{"compound": "Sc3Ni2Ga(101) surface", "space_group": "P4/mmm", "system": "slab thickness = 12.0 Å", "method": "OFR2", "remark": "doubtful: it includes the strain energy of another functional's geometry", "surface energy σ [J/m²]": 1.75}